{"formula": "Hf2V2WO12", "sg": "Pbcn", "xc": "r²SCAN", "remark": "with a line 98% as strong at 764 cm⁻¹", "position of the strongest IR band [cm⁻¹]": 788}
{"formula": "Cu₃Ga₂AlO₆", "sg": "No. 193", "xc": "r²SCAN+U", "remark": "with a line 99% as strong at 643 cm⁻¹", "position of the strongest IR band [cm⁻¹]": 482}
{"formula": "Ca₃Cu₂O₅", "sg": "No. 71", "xc": "r²SCAN+U", "remark": "with a line 85% as strong at 641 cm⁻¹", "position of the strongest IR band [cm⁻¹]": 519}
{"formula": "Mn₂Ga₃CrO₈", "sg": "No. 166", "xc": "r²SCAN+U", "remark": "with a line 97% as strong at 449 cm⁻¹", "position of the strongest IR band [cm⁻¹]": 371}
{"formula": "Cu₃Ga₂VO₆", "sg": "No. 193", "xc": "r²SCAN+U", "position of the strongest IR band [cm⁻¹]": 427, "band strength A of the most intense infrared absorption [km/mol per formula unit]": 3565, "total IR intensity per unit volume [km/mol per Å³]": 50.67, "IR intensity ratio I_max/ΣI [%]": 53, "maximum zone-center phonon frequency without the nonanalytic correction [cm⁻¹]": 755}
{"formula": "double perovskite Ba₂NiMoO₆", "sg": "No. 225", "xc": "r²SCAN+U", "remark": "with a line 89% as strong at 554 cm⁻¹", "position of the strongest IR band [cm⁻¹]": 351}
{"formula": "cesium metatitanate (Cs₂TiO₃)", "sg": "No. 64", "xc": "r²SCAN+U", "remark": "with a line 82% as strong at 752 cm⁻¹", "position of the strongest IR band [cm⁻¹]": 650}